compound, space group, system, method, remark, result
regular Si atom (as a self-trapping site) near the interface of amorphous SiO2 on amorphous InGaZnO4, -, "0.4 Å into the amorphous SiO2 from interface 2, at a site bonded to 4 O", HSE06, one site in one model, total spin magnetization in charge state 0 0.00 μ_B
wurtzite AlN, P63mc, "Sc on Al's site next to a vacancy of Al, charge -2, spin 1/2, about C1 symmetry, nucleus: N with 3 Al at 1.87 to 1.89 Å, with the most spin", HSE06, -, a_iso(¹⁴N) 29.8 MHz; axial part b of the ¹⁴N hyperfine interaction (A∥ = a_iso + 2b) 37.6 MHz; quadrupolar coupling constant CQ for nitrogen-14 5.48 MHz; asymmetry parameter η 0.04; net unpaired spin inside the atomic Voronoi polyhedron 0.830 electrons; atomic s spin population ρs (PAW sphere) 0.021 electrons
gas-phase oxidative addition of HI to IrCl(CO)3 to form IrHClI(CO)3, -, -, PBE0-D3(BJ)//ωB97X-D3(BJ), the same calculation in ωB97M-V missed its lab check on activation energies, activation enthalpy at 298 K relative to the separated reactants on the singlet surface 12.5 kJ mol⁻¹
PF3 adsorbed on Ni-terminated δ-Ni2Si(100) (axes b < a < c) precovered with 1.9 PF3 per nm², -, 1.05 nm² cell, rev-vdW-DF2, this method missed its lab check on clean surfaces, E_ads (negative if bound) -1.62 eV; adsorption energy penalty vs. the clean surface (positive = weaker binding) 0.01 eV
bare Ru(0001), -, "band of the Ru-F stretch of F bonded to Ru and W (mixed with the Ru-W stretch of W bonded to four F and three Ru; one mode per cell) at the reacting site before the step WF4* → WF3* + F* (earlier: WF6 dissociates at its bond to F, then the fragment gives F to the face), 1.0 nm² cell", PBEsol, not checked against measurements, infrared intensity per cell for polarization perpendicular to the surface 4.2 km/mol
"fluorinated wz-ZnO(10-10), 11.9 F nm⁻²", -, "ligand transfer F* + ZrCl4 → Cl* + ZrFCl3, which hands Cl to a top Zn atom (originally bonded to 4 F and 1 O), 1.34 nm² cell", HSE06-D3(BJ)//r2SCAN+rVV10, "r2SCAN+rVV10 missed its lab check on barriers; a higher saddle may lie on the way; the surface is metastable, as it has a lower form", transition-state energy relative to the separated reactants -1.87 eV; reverse reaction barrier with the products still adsorbed 0.49 eV
transition state of the gas-phase silylation Co(acac)2 + SiH2Cl2 → Co(SiHCl2)(acac) + Hacac, -, "quartet path; Hacac: acetylacetone (enol), acac: acetylacetonate", ωB97X-D3(BJ), -, interatomic distance R(Co-O) of the cleaving bond 1.96 angstrom; breaking-bond Co-O MBO 0.62; interatomic distance R(H-Si) of the cleaving bond 1.84 angstrom; breaking-bond H-Si MBO 0.39; Co-Si distance (forming bond) 2.54 angstrom; Mayer's bond order for the nascent cobalt-silicon bond 0.52
H3PO4-assisted hydrolysis of the Si–O bond in Si(OH)3-OZr(OH)3 (zirconium silicate cluster model) in aqueous solution, -, "3 further explicit waters, etchant at 1 mol/L, associative path", LC-ωPBE-D3(BJ)/SMD//B3LYP-D4, "this method missed its lab check; the change with temperature is unreliable; the metal has fewer neighbors than in many solids, so may react far more easily than its film; the metal may hold too few waters; forms with a further bridge, which can be much lower, were left out", "log₁₀(k_TST/s⁻¹) per bond (80 °C, [etchant] = 1 M) 0.7; log₁₀(k_TST/s⁻¹) per bond (160 °C, [etchant] = 1 M) 2.8"
N vacancy near the interface of SiO2 on polar Al0.25Ga0.75N surfaces, -, "5.9 Å into the Al0.25Ga0.75N from interface 2, the N face, (000-1), of Al0.25Ga0.75N against SiO2, at a site bonded to 2 Al + 2 Ga", r2SCAN, one site in one model; a metastable level in HSE06; not converged with the cell's size; an unsure charge correction; the same calculation in HSE06 missed its lab check, (+3/+2) charge transition level above the VBM of Al0.25Ga0.75N 0.54 eV; (+2/+1) charge transition level above the VBM of Al0.25Ga0.75N 0.52 eV
Langmuir–Hinshelwood step acac(a) + H2O2(a) → Hacac(a) + OOH(a) over Cu(111), -, "Hacac: acetylacetone (enol), acac: acetylacetonate", rev-vdW-DF2, this method missed its lab check; a lower minimum lies just before the saddle; the top lies below the separated reactants or products, ΔE‡ from the separately adsorbed reactants -0.20 eV
amorphous GaZnO_x (Ga/Zn = 1/1), -, "36 Ga atoms, defect-free, quenched sample 6", r2SCAN, not checked against measurements; a learned potential made the glass, initial-state σ(ΔEB) of Ga 1s across atoms 0.26 eV; minimum initial-state Ga 1s binding energy shift relative to the mean -0.44 eV; most positive initial-state Ga 1s chemical shift from the average binding energy of these gallium atoms 0.69 eV
Al2O3/cation-terminated In0.5Ga0.5As(001), -, Al atom (bonded to 4 O at 1.69 to 1.97 Å; 2.8 Å from the defect's centre; 3.4 Å into the amorphous Al2O3 from the interface) at an O vacancy (charge +2; 0.8 Å into the amorphous Al2O3 from the interface) in a stack, r2SCAN ΔSCF on HSE06 geometries, atoms' shifts narrowly missed their lab check; one small model of the interface; the alloy is an ordered stand-in; atoms move off their sites; the frozen core made Al's shifts 12% off in test molecules, Al 2p CLS vs. the same atom with the defect absent 0.99 eV